Simulation summary

post-perovskite calcium metastannate, uniaxial strain ε = +1% along [100]; DFT-r2SCAN; longest distance from Sn to its first shell of neighbours: 2.112 Å; mean transverse strain: -0.158 %
SnSi3 (space group Cm, monoclinic), +1.5% isotropic strain within the (001) plane; DFT-HSE06; longest distance from Sn to its first shell of neighbours: 2.610 Å; strain normal to the (001) plane: -0.932 %
α-SnS (space group Pnma), -1.5% biaxial strain in the (001) plane; DFT-r2SCAN; longest distance from Sn to its first shell of neighbours: 2.650 Å; strain normal to the (001) plane: 2.227 %
Si4GeSn3 (space group P2, monoclinic), uniaxial strain ε = +1.2% along [001]; DFT-r2SCAN; longest distance from Sn to its first shell of neighbours: 2.732 Å; mean transverse strain: -0.336 %
BaCaAg2Sn2 (space group Imm2, orthorhombic), -2.25% isotropic strain within the (100) plane; DFT-r2SCAN; longest distance from Sn to its first shell of neighbours: 3.581 Å; strain normal to the (100) plane: 1.597 %
SnSi2Ge3 (space group Cm, monoclinic), -2% isotropic strain within the (001) plane; DFT-r2SCAN; longest distance from Sn to its first shell of neighbours: 2.610 Å; strain normal to the (001) plane: 1.221 %
Ca2SnTe3 (space group Immm, orthorhombic); DFT-r2SCAN; longest distance from Sn to its first shell of neighbours: 3.209 Å
SnGe7Si4 (space group P1), +0.8% biaxial strain in the (001) plane; DFT-r2SCAN; longest distance from Sn to its first shell of neighbours: 2.622 Å; strain normal to the (001) plane: -0.288 %
IrSnTe4 (space group C2/m), +1.5% uniaxial strain along [001]; DFT-r2SCAN; longest distance from Sn to its first shell of neighbours: 2.974 Å; mean transverse strain: -0.485 %
HfSn2PtS8 (space group C2/m, monoclinic), +3% isotropic strain within the (100) plane; DFT-HSE06; longest distance from Sn to its first shell of neighbours: 2.619 Å; strain normal to the (100) plane: -2.592 %
stannous telluride (space group Pnma, orthorhombic); r2SCAN+rVV10; longest distance from Sn to its first shell of neighbours: 2.983 Å
SnSi4C (space group Imm2), at 12 GPa; DFT-r2SCAN; longest distance from Sn to its first shell of neighbours: 2.188 Å; change in volume: -9.574 %
Sn2ZrF8 (space group C2/m, monoclinic), +2.4% isotropic strain within the (001) plane; rVV10; longest distance from Sn to its first shell of neighbours: 2.498 Å; strain normal to the (001) plane: -3.244 %
SnSi5 (space group Imm2, orthorhombic), uniaxial strain ε = -3% along [001]; DFT-PBEsol; longest distance from Sn to its first shell of neighbours: 2.580 Å; mean transverse strain: 0.926 %